compound, symmetry, system, functional, ionization potential [eV], experiment
Zr3S5Te, "P31m, #157", "two-dimensional crystal, 1 monolayer", r2SCAN+D3(BJ), 6.24, -
CsSnBi(10-10) surface, "P6_3mc, #186", 4.0-Å-thick slab, N12, 3.49, -
P, "P-3m1, #164", "two-dimensional crystal, 1 monolayer", r2SCAN+D3(BJ), 6.41, -
rutile MgF2, P42/mnm, "(110) surface, 13.1 Å film", HSE12, 11.01, -
In4AlAs3Sb2(0 1 0) surface, "Cm, #8", 8.7-Å-thick slab, LDA, 4.93, -
Rb2KCoH6(1 1 0) surface, "Fm-3m, #225", 5.9-Å-thick slab, r2SCAN+rVV10, 2.52, -
ordered BaS0.2Se0.8(1 0 0) surface, "Immm, #71", 6.9-Å-thick slab, PBEsol+D3(BJ), 3.47, -
SrCa2N2(11-20) surface, "P-3m1, #164", 9.8-Å-thick slab, HSE06, 3.19, -
tetragonal AgTaO3(1 0 1) surface, -, 9.6-Å-thick slab, HSE06, 7.13, -
Sr2ZrSnO6(0 1 0) surface, "P2_1/c, #14", 11.5-Å-thick slab, SG4, 5.69, -
CsCl-type CsH(1 1 0) surface, -, 7.9-Å-thick slab, r²SCAN, 2.99, -
MgZnSi2O6, C2/c, "(001) surface, 7.4 Å film", HSE06, 7.30, -
AlSe, "P6_3mc, #186", "two-dimensional crystal, thickness of 2 layers", LDA, 5.76, -
B2NP(1 0 0) surface, "Pmn2_1, #31", 12.9-Å-thick slab, PBEsol, 5.06, -
TlHF2, I4/mcm, "(100) surface, 5.9 Å film", r²SCAN, 7.26, -
BeHgZnTe3(0 1 0) surface, "Imm2, #44", 4.3-Å-thick slab, r²SCAN, 5.18, -
Al2GeO5(0 0 1) surface, "Cmcm, #63", 4.7-Å-thick slab, WC, 5.74, -
Bi2SO6(0 0 1) surface, "C2/c, #15", 11.7-Å-thick slab, HISS, 7.19, -
Ca2MnO4, -, "(010)-oriented slab, ~14 Å thick, indexed on the ordered crystal's axes", HSE06, 5.61, -
Sr2Ca2Bi2S(1 0 0) surface, "I4/mmm, #139", 5.2-Å-thick slab, HSE06, 3.66, -
NbPo2H, "R3m, #160", "two-dimensional crystal, thickness of 3 layers", r2SCAN+D3(BJ), 4.45, -
Sr2SnO4, Cmce, "(110) surface, 13.0 Å film", HISS, 6.88, -
fluorite CaF2(3 1 1) surface, -, 6.5-Å-thick slab, HISS, 10.50, "CaF2 (Fm-3m): ionisation energy = 11.96 eV (printed as work function, counted from valence band top)"
K2MgH4(0 0 1) surface, "I4/mmm, #139", 6.7-Å-thick slab, LAK, 3.85, -